Within r²SCAN, Mg3Ir3Zn2B (No. 189) is found to have a formation energy per atom of -0.45 eV/atom.
Within r2SCAN+rVV10, Rb2HgI4 (P21/m) is found to have a mean Bader basin volume V_Bader of Rb of 30.6 Å^3, a mean Bader basin volume V_Bader of Hg of 27.6 Å^3 and a mean Bader basin volume V_Bader of I of 55.4 Å^3.
Within r²SCAN, CsRbCl2F8 (No. 82) is found to have an average QTAIM charge of Cs of 0.95 e, an average QTAIM charge of Rb of 0.93 e, an average QTAIM charge of Cl of 1.23 e and an average QTAIM charge of F of -0.54 e.
Ca2Ni4SnAs3 (P-4m2) was studied in r²SCAN, where its Ni 3d PDOS per atom integrated over occupied states equals 9.0, its occupied Ni 3d band centre relative to EF equals -1.94 eV, its Sn 5s PDOS per atom integrated over occupied states equals 1.5, its occupied Sn 5s band centre relative to EF equals -7.86 eV, its Sn 5p PDOS per atom integrated over occupied states equals 3.0 and its As 4s PDOS per atom integrated over occupied states equals 1.7.
NiGa2MoO6 (No. 15) was studied in r2SCAN+U, where its asymptotic Curie temperature equals -22 K.
Within r2SCAN+U, Sr6Mn5O15 (No. 155) is found to have a largest spin magnetic moment in an atom-centered sphere of 4.14 Bohr magnetons.
Within r²SCAN, Ta3Ni2Si (Fd-3m) is found to have an imaginary part of the interband dielectric function at 3 eV of 16 and an imaginary part of the interband dielectric function at 5 eV of 11.
GdI3·9H2O (No. 59) was studied in r2SCAN+rVV10, where its magnitude of the Gd spin magnetic moment with spin-orbit coupling equals 6.88 Bohr magnetons and its spin contribution to the total magnetic moment with SOC equals 6.97 μB per formula unit.